Calculated properties

[HSE06] wurtzite gallium mononitride (P63mc, no. 186), Mn_Ga center, charge +1, spin 3/2, about Cs symmetry, nucleus: Ga with 4 N at 1.93 to 2.00 Å, 3.2 Å from the atom with the most spin, mean of 2 alike: C_Q(⁶⁹Ga) = 16.5 MHz, quadrupolar asymmetry parameter η_Q = 0.42, Voronoi spin population of the atom = 0.009 electrons, local s-channel spin population (PAW-sphere projection) = 0.004 electrons, N_p↑ − N_p↓ in the atom's PAW sphere = 0.007 electrons